With DFT-r2SCAN, we obtain for Mn3Fe3SiP2 [P-62m] a formation energy of -0.48 eV per atom.
Calculations on cubic AlAu2Mn [Fm-3m] with DFT-r2SCAN yield a formation energy of -0.37 eV per atom.
With DFT-r2SCAN, we obtain for rhombohedral F3O3OsRb [R3] a formation energy of -1.86 eV per atom.
With DFT-PBE, we obtain for hexagonal GaMn3Nb2 [P63/mmc] a formation energy of -0.19 eV per atom.
With r²SCAN+U, we obtain for triclinic O5RbV2 [P1] a formation energy of -2.39 eV per atom.
Calculations on monoclinic BaI6Th [C2] with DFT-r2SCAN yield a formation energy of -1.64 eV per atom.
Calculations on hexagonal BaSe3Zr with r²SCAN+D3 yield a formation energy of -1.89 eV per atom.
With DFT-r2SCAN, we obtain for tetragonal BaSbSc [P4/nmm] a formation energy of -0.96 eV per atom.
Calculations on LaVC2 [P63/mmc] (no spin) with DFT-r2SCAN yield a formation energy of -0.33 eV per atom.
With DFT-r2SCAN, we obtain for monoclinic LiO5SiV [P21/m] a formation energy of -2.67 eV per atom.
Calculations on tetragonal Bi4CdLa2 [I-4m2] (ISPIN = 1) with DFT-r2SCAN yield a formation energy of -0.75 eV per atom.
With r²SCAN+U, we obtain for triclinic As7Li8O40V9 [P1] a formation energy of -2.12 eV per atom.